Calculated properties

TiAs in P6_3/mmc, -1% uniaxial strain along [1-100] | PBE | V/N 17 Å^3/atom
CrFeSi in P2_1/m | PBE | net spin moment 0.0 μ_B/atom
SrVAs2 in I4/mmm | TPSS | computed E_g 0.0 eV
orthorhombic Ni2Si, +3% biaxial strain in the (001) plane, other dimensions held | PBEsol | mean density of states in a window of roughly ±0.4 eV centred on E_F 0.436 states/eV per atom | strain-induced change in total energy 25.71 meV/atom | average in-plane normal stress (+ tensile, − compressive) 12.19 GPa
VCuBr2F in P2/m, at 5 GPa | PBEsol+U | maximum spin magnetic moment on a single atom 2.673 Bohr magnetons
Mg2HgZn2O5 in R3m | PBE | E_form -1.6 eV/atom
TiN | PET-OMAD-S (machine-learned potential) | E_form -2.0 eV/atom; vs experimental value: formation enthalpy = -80 kcal/mol (298 K)
Mg3Cd2Zn3Te8 in Cmm2 | r2SCAN | V/N 32 Å^3/atom